According to r2SCAN+rVV10, the ligand transfer F* + HI → I* + HF, which hands I to a top Al atom (originally bonded to 5 F) on fivefold-coordinated site on the α-AlF₃ (011̄2) surface (1.92 nm² surface cell) (remark: this method missed its lab check on barriers; a lower path may exist; no saddle was found) has an activation barrier (from the adsorbed state) of 1.38 eV. At the ωB97M-V//r2SCAN+rVV10 level, the reaction SbH3(g) → SbH2* + H* (dissociative adsorption; SbH2 goes to the Ga atom and H to the Sb atom) at two bonded surface atoms (bare Ga and bare Sb) on clean (110) surface of GaSb (1.58 nm² surface cell) (remark: r2SCAN+rVV10 missed its lab check on barriers) shows an activation barrier (from the adsorbed state) of 1.13 eV, a transition-state energy (relative to the separated reactants) of 0.45 eV and a reverse barrier of 0.89 eV.